When polar orthorhombic (Pca21) ZrO2 with Sc on 6.25% of the cation sites and compensating vacancies on 1.56% of the O sites ((111) film at -1% biaxial strain, one quasi-random Zr30Sc2O63 cell, single domain, axis 1 the long one and 3 along the polarization as counted from fluorite) is calculated with r2SCAN+rVV10 (remark: not checked against measurements), the elastic constant C11 is 388 GPa, the elastic constant C22 is 385 GPa, the elastic constant C33 is 382 GPa, the elastic constant C23 is 132 GPa, the elastic constant C13 is 123 GPa and the elastic constant C12 is 162 GPa.
We ran GGA-PBEsol on HfO2 (polar orthorhombic Pca2₁) doped with Er on 18.8% of the cation sublattice and charge-balanced by vacancies on 4.69% of O sites (0 GPa, Hf26Er6O61 quasirandom supercell, single configuration, single domain, 1-axis on the long axis, 3-axis on the polarization vector as defined from cubic fluorite) (remark: not checked against measurements; the polar phase is strongly distorted) and found that its elastic constant C11 is 321 GPa, its elastic constant C22 is 392 GPa, its elastic constant C33 is 393 GPa, its elastic constant C23 is 131 GPa, its elastic constant C13 is 110 GPa and its elastic constant C12 is 117 GPa.
We ran DFT-LDA on Li and Ti co-doped wurtzite GaN (2.08% and 4.17% of cation sites, respectively) (cell and ions relaxed to zero stress, one Ga45Ti2LiN48 SQS cell, single ferroelectric domain) (remark: not checked against measurements) and found that its elastic constant C11 is 348 GPa, its elastic constant C12 is 137 GPa, its elastic constant C13 is 104 GPa, its elastic constant C33 is 379 GPa and its elastic constant C44 is 91 GPa.
We ran r²SCAN on the polar o-phase of ZrO2 (Pca2_1) with Si substituting 6.25% of the cations and 1.56% of the O sites left vacant without charge compensation (0 GPa, Zr30Si2O63 quasirandom supercell, single configuration, single domain, 1-axis on the long axis, 3-axis on the polarization vector as defined from cubic fluorite) (remark: not checked against measurements) and found that its elastic constant C11 is 299 GPa, its elastic constant C22 is 364 GPa, its elastic constant C33 is 363 GPa, its elastic constant C23 is 125 GPa, its elastic constant C13 is 94 GPa and its elastic constant C12 is 115 GPa.